Computed values

tetragonal ordered Zn0.5Hg0.5Te (P-4m2); SCAN (remark: doubtful: it includes the strain energy of another functional's geometry); mixing enthalpy with respect to F-43m HgTe and F-43m ZnTe: 11.91 meV atom⁻¹